DFT results

Within PBE+D3(BJ), Pt₃TeSe₅ (#156) is found to have an E_form of -0.37 eV per atom.
Within r2SCAN+D3(BJ)-ATM, MoW₂Si₆ (#21) is found to have an E_form of -0.36 eV per atom.
spinel Cu₂GeO₄ was studied in PBE+D3 (remark: doubtful: it includes the strain energy of another functional's geometry), where its E_form equals -0.94 eV per atom.
In3GaSb4 (P-43m) was studied in PET-MAD-S 1.6 (machine-learned potential), where its E_form equals -0.23 eV per atom.
A two-dimensional crystal of ordered TaSn₂S₅Te₀.₅Se₀.₅ was studied in PBE (remark: doubtful: it includes the strain energy of another functional's geometry), where its E_form equals -0.52 eV per atom.
Pd₃Co₂Fe₅ (#123) was studied in PET-OMat-S (machine-learned potential), where its E_form equals -0.03 eV per atom.
Measurements on Li2O (Fm-3m) find a formation enthalpy of -2.058 eV/atom (fluorite type, 298 K). Li2O (Fm-3m) was studied in PBE+D3(BJ), where its E_form equals -2.02 eV per atom.
Ga₃In₃Sb₂As₄ (#8) was studied in PET-MAD-S 1.6 (machine-learned potential), where its E_form equals -0.31 eV per atom.
Within r2SCAN+D4, a two-dimensional crystal of ordered In₀.₇₅Ga₀.₂₅Te₀.₅Se₀.₅ (#8) (1-layer) (remark: doubtful: it includes the strain energy of another functional's geometry) is found to have an E_form of -0.48 eV per atom.
A two-dimensional crystal of MoSeTe (#156) (1-layer) was studied in PBE+D3(BJ), where its E_form equals -0.34 eV per atom.
ordered Cd₀.₂₅Zn₀.₇₅S₀.₇₅Se₀.₂₅ (#160) was studied in WC, where its E_form equals -0.77 eV per atom.
Within PBE, Al₂Ga₄P₃SbAs₂ (#8) is found to have an E_form of -0.37 eV per atom.